According to PET-OMat-S (machine-learned potential), a (11-20) slab of Cr1 N1 in P-6m2, hexagonal (7.9 Å film) has a surface energy γ of 2.48 J m-2.
According to PBE, a (11-20) slab of Al1 As1 In2 P2 in P3m1, trigonal (4.2 Å film) has a surface energy γ of 0.49 J m-2.
At the PET-OMAD-S (machine-learned potential) level, the (110) surface of LiRuGa2 in Fm-3m (10.7 Å film) shows a surface energy γ of 1.08 J m-2.
According to PET-OMAD-S (machine-learned potential), a (010) slab of Mo1 W1 in Cmme, orthorhombic (6.7 Å film) has a surface energy γ of 3.30 J m-2.
At the PBE+D3(BJ) level, a (010) slab of Al5 Cu2 in P-1, triclinic (11.3 Å film) (remark: doubtful: it includes the strain energy of another functional's geometry) shows a surface energy γ of 1.44 J m-2.
At the SevenNet-l3i5 (machine-learned potential) level, a (001) slab of eta-AuSn4 in Ccce, orthorhombic (9.8 Å film) shows a surface energy γ of 0.29 J m-2.
At the PET-MAD-S 1.6 (machine-learned potential) level, a (010) slab of Hf1 Ru4 Si4 Sr1 in C2/m, monoclinic (4.1 Å film) shows a surface energy γ of 2.04 J m-2.
According to PBE, the (110) surface of ZrPdSn in F-43m (4.5 Å film) (remark: doubtful: it includes the strain energy of another functional's geometry) has a surface energy γ of 1.46 J m-2.
At the PBEsol level, a (001) slab of orthorhombic NiGe (8.6 Å film) shows a surface energy γ of 1.68 J m-2.
According to r2SCAN, the (100) surface of Ta4NbC5 in C2/m (13.7 Å film) (remark: doubtful: it includes the strain energy of another functional's geometry) has a surface energy γ of 3.40 J m-2.
According to MACE-MPA-0 (machine-learned potential), the (11-20) surface of Zn2STe in R3m (6.1 Å film) has a surface energy γ of 0.23 J m-2.
At the PBE level, a (11-20) slab of C1 N1 Nb2 in R-3m, rhombohedral (7.8 Å film) (remark: doubtful: it includes the strain energy of another functional's geometry) shows a surface energy γ of 2.62 J m-2.
At the MACE-MPA-0 (machine-learned potential) level, the (10-10) surface of PtVSi in P63/mmc (10.9 Å film) shows a surface energy γ of 1.62 J m-2.
According to PBEsol, the (010) surface of PdAuSn8 in C222 (11.6 Å film) has a surface energy γ of 0.46 J m-2.
According to PBE, a (100) slab of Ge2 W1 in I4/mmm, tetragonal (5.0 Å film) has a surface energy γ of 1.62 J m-2.
At the PET-OMat-S+D3(BJ) (machine-learned potential) level, a (100) slab of As1 Ga3 Sb2 in I-4m2, tetragonal (8.4 Å film) shows a surface energy γ of 0.68 J m-2.
At the PBE+D3(BJ) level, a (100) slab of Hg1 K2 O2 in I4/mmm, tetragonal (3.9 Å film) (remark: doubtful: it includes the strain energy of another functional's geometry) shows a surface energy γ of 0.42 J m-2.
At the LDA level, a (11-20) slab of Co1 Pt1 Si4 in R-3m, rhombohedral (5.8 Å film) (remark: doubtful: it includes the strain energy of another functional's geometry) shows a surface energy γ of 1.69 J m-2.
At the PBE level, the (0001) surface of PbTi3 in P63/mmc (4.7 Å film) (remark: doubtful: it includes the strain energy of another functional's geometry) shows a surface energy γ of 1.25 J m-2.
At the PET-OMat-S (machine-learned potential) level, the (100) surface of CoNiB2 in P21/m (11.1 Å film) shows a surface energy γ of 2.40 J m-2.
According to r2SCAN, a (010) slab of Ge1 Pd2 Si1 in Pmc2_1, orthorhombic (6.3 Å film) has a surface energy γ of 1.61 J m-2.
At the PBE+D3(BJ) level, a (0001) slab of corundum-type Ga2O3 (6.8 Å film) (remark: doubtful: it includes the strain energy of another functional's geometry) shows a surface energy γ of 1.23 J m-2.
At the PBEsol level, a (111) slab of AuCu3-type LuGa3 (9.6 Å film) shows a surface energy γ of 1.12 J m-2.
According to r2SCAN, a (100) slab of Mo1 Si2 Ti1 in Pmn2_1, orthorhombic (4.0 Å film) (remark: doubtful: it includes the strain energy of another functional's geometry) has a surface energy γ of 2.04 J m-2.
According to PBEsol, a (110) slab of Pb1 Se5 Sn4 in I4/mmm, tetragonal (9.0 Å film) (remark: doubtful) has a surface energy γ of 0.24 J m-2.
At the MACE-MPA-0 (machine-learned potential) level, a (100) slab of Ga3 S4 Sb1 in I4/mmm, tetragonal (5.4 Å film) shows a surface energy γ of 0.05 J m-2.
At the MEAM (force field) level, a (001) slab of Co1 Fe1 in Imma, orthorhombic (4.0 Å film) shows a surface energy γ of 2.38 J m-2.
According to r2SCAN, a (001) slab of Pd1 Sn4 in Ccce, orthorhombic (9.6 Å film) (remark: doubtful: it includes the strain energy of another functional's geometry) has a surface energy γ of 0.65 J m-2.
At the PBEsol level, a (11-20) slab of C2 Si1 W1 in P6_3mc, hexagonal (4.6 Å film) shows a surface energy γ of 2.05 J m-2.
At the PBEsol level, the (100) surface of W3GeSi5 in Fmm2 (9.1 Å film) shows a surface energy γ of 2.42 J m-2.
According to PBE, a (11-20) slab of C2 Si1 Ti1 in P3m1, trigonal (9.7 Å film) (remark: doubtful: it includes the strain energy of another functional's geometry) has a surface energy γ of 1.82 J m-2.
At the optB88-vdW level, the (11-20) surface of SrAlGeH in P3m1 (4.2 Å film) (remark: doubtful: it includes the strain energy of another functional's geometry) shows a surface energy γ of 0.93 J m-2.